MgBa2B6O12 (R-3) / DFT-r2SCAN / wavenumber of the most intense infrared band 1428 cm^-1 / intensity of the strongest infrared line 6487 km/mol / total infrared intensity 16423 km/mol / wavenumber of the highest-lying longitudinal polar phonon 1539 cm^-1
MgGeF6 (R-3) / DFT-r2SCAN / wavenumber of the most intense infrared band 621 cm^-1 / intensity of the strongest infrared line 684 km/mol / total infrared intensity 2116 km/mol / wavenumber of the highest-lying longitudinal polar phonon 715 cm^-1
Cu5Bi2B4O14 (P-1) / r2SCAN and HSE06 / wavenumber of the most intense infrared band 1210 cm^-1 / intensity of the strongest infrared line 5785 km/mol / total infrared intensity 20611 km/mol / wavenumber of the highest-lying longitudinal polar phonon 1421 cm^-1
WCuO3F2 (P2_1/m) / PBEsol+U / wavenumber of the most intense infrared band 635 cm^-1 / intensity of the strongest infrared line 2340 km/mol / total infrared intensity 6565 km/mol / wavenumber of the highest-lying longitudinal polar phonon 1050 cm^-1
KMgPO4·6H2O (Pmn2_1) / r2SCAN+rVV10 and r2SCAN / wavenumber of the most intense infrared band 3176 cm^-1 / intensity of the strongest infrared line 4805 km/mol / total infrared intensity 34138 km/mol / wavenumber of the highest-lying longitudinal polar phonon 3527 cm^-1
pyrargyrite Ag3SbS3 (R3c) / r2SCAN+rVV10 and r2SCAN / wavenumber of the most intense infrared band 248 cm^-1 / intensity of the strongest infrared line 509 km/mol / total infrared intensity 1389 km/mol / wavenumber of the highest-lying longitudinal polar phonon 328 cm^-1
NH4NaMnP2O7·3H2O (Cc) / r2SCAN+U and HSE06 / wavenumber of the most intense infrared band 3533 cm^-1 / intensity of the strongest infrared line 1429 km/mol / total infrared intensity 19514 km/mol / wavenumber of the highest-lying longitudinal polar phonon 3613 cm^-1
Ni5SnO10B2 (Pnma) / r2SCAN+U and HSE06 / wavenumber of the most intense infrared band 1257 cm^-1 / intensity of the strongest infrared line 1691 km/mol / total infrared intensity 12375 km/mol / wavenumber of the highest-lying longitudinal polar phonon 1359 cm^-1
CaBaAs2O7 (P-1) / DFT-r2SCAN / wavenumber of the most intense infrared band 747 cm^-1 / intensity of the strongest infrared line 762 km/mol / total infrared intensity 5662 km/mol / wavenumber of the highest-lying longitudinal polar phonon 941 cm^-1
AlCaSiN3 (P2_1) / DFT-r2SCAN / wavenumber of the most intense infrared band 884 cm^-1 / intensity of the strongest infrared line 1074 km/mol / total infrared intensity 6818 km/mol / wavenumber of the highest-lying longitudinal polar phonon 1025 cm^-1
V3Sr2O9 (P2_1/c) / r2SCAN+U and HSE06 / wavenumber of the most intense infrared band 772 cm^-1 / intensity of the strongest infrared line 2469 km/mol / total infrared intensity 13048 km/mol / wavenumber of the highest-lying longitudinal polar phonon 978 cm^-1
Sm3Si6N11 (P4bm) / DFT-r2SCAN / wavenumber of the most intense infrared band 866 cm^-1 / intensity of the strongest infrared line 3062 km/mol / total infrared intensity 25820 km/mol / wavenumber of the highest-lying longitudinal polar phonon 1201 cm^-1